| Formula | Space group | Case | Theory | Remark | Result |
|---|---|---|---|---|---|
| a single Ni adatom at an A step (with a square microfacet) of Ni(111) | - | - | r²SCAN+rVV10 | this method missed its lab check on metal adatoms | adsorption energy at the step's foot, from the free atom (negative if bound) -4.570 eV |
| amorphous phase of In-Ga-Zn-O with 5:1:6 cation stoichiometry | - | O atom (bonded to 1 In and 3 Zn at 1.96 to 2.15 Å), quenched structure 4, no defects | HSE06 on r²SCAN geometries | such values missed their lab check; a learned potential made the glass | quadrupole coupling C_Q of ¹⁷O -2.59 MHz |
| amorphous Al2O3 with 7.2 OH/nm² | - | reaction O-H* + HfCl4 → O-HfCl3* + HCl at a full inhibitor layer of bis(dimethylamino)dimethylsilane (bound by SiMe2(NMe2)2 + H* → SiC4H12N* + C2H7N; 1.8 per nm²), less one molecule per cell,, in-plane cell area 1.11 nm² | r²SCAN+rVV10 | one patch of a glass that a learned potential made; the slab has a lower form | reacting H-Cl distance at the transition state 1.29 Å; reacting Hf-O distance at the transition state 2.10 Å; reacting O-H distance at the transition state (shortest of 3) 0.96 Å; reacting O-H distance at the transition state (longest of 3) 3.75 Å; reacting Hf-Cl distance at the transition state 3.07 Å |
| SiH2Cl2 on the clean rutile SnO2(110) surface | - | molecular adsorption, coverage 0.78 nm⁻² | r²SCAN+rVV10 | at best metastable, as a reacted form is lower in r2SCAN+rVV10 | net Bader charge on the adsorbate 0.13 e; vacuum level shift on adsorption -0.92 eV |
| Sn-doped 4H-SiC (P6₃mc, 1.3×10²¹ cm⁻³, 2.78% of Si sites substituted) | - | uncharged dopants in a regular array, each on a hexagonal site next to 4 carbon atoms, r2SCAN lattice as before doping, 3m symmetry at the dopant, SOC ignored | HSE06 on r²SCAN geometries | this method missed its lab check; another form is close in energy, and other methods may prefer it | computed change in the band gap on doping (between the host-like band edges) -0.014 eV |
| beta-gallium oxide | C2/m, #12 | interstitial F (F(i)), defects of charge -1 at 1×10²⁰ cm⁻³, 300 K, single-mode relaxation time approximation, no scattering by free electrons or holes | PBEsol (partly with r²SCAN force constants) + T-matrix and Boltzmann transport | the same calculation in r2SCAN missed its lab check on dopants that give free carriers; the defect's scattering is probably a little low | phonon frequency (below which 50% of the heat is carried) 2.0 THz; phonon mean free path (below which 50% of the heat is carried) 80 nm |
| neutral loss of O from rearranged gaseous GeOBr⁺ yielding the fragment ion GeBr⁺ | - | - | ωB97M-V//ωB97X-D3(BJ) | not checked against measurements | dissociation energy at 0 K 2.51 eV |
| vapor-phase conversion of WF6 and SiH2Cl2 into WHF5 and SiHCl2F by exchange of ligands | - | - | transition-state theory with Eckart tunneling on r²SCAN-D4//ωB97X-D3(BJ) | not checked against measurements | log10 of the rate constant in cm³ molecule⁻¹ s⁻¹ (100 °C, high-pressure limit) -28.3; log10 of the rate constant in cm³ molecule⁻¹ s⁻¹ (200 °C, high-pressure limit) -25.4; log10 of the rate constant in cm³ molecule⁻¹ s⁻¹ (300 °C, high-pressure limit) -23.5; log10 of the rate constant in cm³ molecule⁻¹ s⁻¹ (400 °C, high-pressure limit) -22.1 |
| Mg-Si co-doped wurtzite GaN with 8.33% Mg and 8.33% Si on the cation sites | - | unstressed, disorder represented by a single Ga40Mg4Si4N48 quasirandom cell | r²SCAN+rVV10 | - | density 5.658 g/cm³; effective polar phonon frequency (perpendicular to c) 556 cm-1; effective polar phonon frequency (along c) 532 cm-1 |
| amorphous SiO2 with 4.1 OH/nm² | - | reaction C4H7O2* + H* → C3H8 + CO2* at a full inhibitor layer of butanoic acid (bound by nPrCOOH + OH* → C4H7O2* + H2O; 3.4 per nm²), in-plane cell area 1.45 nm² | transition-state theory on optB88-vdW//r²SCAN+rVV10 | r2SCAN+rVV10 missed its lab check on layers' densities and losses; a higher saddle may lie on the way; one patch of a glass that a learned potential made; the loss may only thin the layer; the slab has a lower form; with estimated vibrations | log10 of the net rate per site in s⁻¹, ignoring competing reactions (150 °C) -26.2; log10 of the net rate per site in s⁻¹, ignoring competing reactions (250 °C) -18.7; log10 of the net rate per site in s⁻¹, ignoring competing reactions (350 °C) -13.5; log10 of the net rate per site in s⁻¹, ignoring competing reactions (450 °C) -9.8 |
| the reaction WCl5(g) + 13/2 SiHCl3(g) → WSi2(s) + 9/2 SiCl4(g) + 13/2 HCl(g) | - | - | ωB97M(2) with measured sublimation enthalpies and rev-vdW-DF2's formation energy of the solid | the same calculation in ωB97M-V missed its lab check | reaction enthalpy at 298 K 0.32 eV |
| Si0.5Ge0.5(100)-2×1 with one F saturating the dangling bond of each dimer atom | - | etch step (*GeF)(*Si)2SiF + HF(g) → (*GeF)(*Si)SiF2 + *SiH (HF breaking the Si-Si back bond), initial d(Si–F) = 1.60 Å, d(Si–Si) = 2.35 and 2.36 Å, d(Si–Ge) = 2.47 Å at the reacting Si, 2.36 Å bond cleaved, 1.22 nm² supercell | rev-vdW-DF2//r²SCAN+rVV10 | r2SCAN+rVV10 missed its lab check on barriers; one random arrangement of the alloy | activation barrier (from the adsorbed state) 1.58 eV; transition-state energy (relative to the separated reactants) 1.07 eV; reverse barrier 1.86 eV |